r2SCAN meta-GGA gives rhombohedral Ag6ZrF12 (R-3) a bulk modulus of 60 GPa.

r2SCAN meta-GGA gives orthorhombic ScNi5Si2 (Immm) a bulk modulus of 175 GPa.

r2SCAN meta-GGA predicts that tetragonal LaNiCuGe2 (P4/nmm) has a bulk modulus of 112 GPa.

r2SCAN meta-GGA predicts that monoclinic Nb2MnSi2 (C2/m) has a bulk modulus of 182 GPa.

r2SCAN meta-GGA gives tetragonal Zr2Rh2Sn (P4/mbm) a bulk modulus of 158 GPa.

r2SCAN meta-GGA gives rhombohedral ScHf4Se8 (R-3m) a bulk modulus of 59 GPa.

r2SCAN meta-GGA predicts that Ba3V2O3S4 (P63) has a bulk modulus of 49 GPa.

r2SCAN meta-GGA predicts that rhombohedral Ti6CSb (R-3) has a bulk modulus of 133 GPa.